Calculated properties

Compound & System & Method & Remark & ¹⁷O quadrupolar coupling constant C_Q [MHz] \\
\hline
amorphous InGaZnO4 of low density (5.24 g/cm³) & O atom (bonded to 1 In, 1 Ga and 1 Zn; 2.97 Å from the defect) at an O vacancy holding one H (charge +1; as H on metal; the missing O was bonded to 1 In and 2 Zn; nearest metals In at 1.9 Å, Zn at 2.2 Å, Zn at 2.3 Å, Zn at 3.3 Å and In at 4.1 Å) & LAK on r2SCAN geometries & such values missed their lab check; a learned potential made the glass; includes a lasting rearrangement of the glass & -4.75 \\